compound  symmetry  system  method  lowest optical-branch frequency at the BZ center (negative for an imaginary mode) [1/cm]
intermetallic Nb6Pt3CuNi2  C2/m  -  PET-OMAD-S (machine-learned potential)  87.74
intermetallic NbW3Al4  Pm  with the lattice vectors of Ti3NbAl4  DFT (PBEsol)  44.32